formula & symmetry & system & theory & result \\
\hline
cubic SiSn & #216 & +2% strain along [111], no Poisson relaxation & PET-OMat-S (machine-learned potential) & minimum optical phonon frequency ω_min at the Γ point (imaginary modes negative) 325.4 cm^-1 \\
orthorhombic InGaAl3P5 & #44 & (010)-plane biaxial strain: +2.4% & GFN1-xTB (tight binding) & volume 23 Å3/atom \\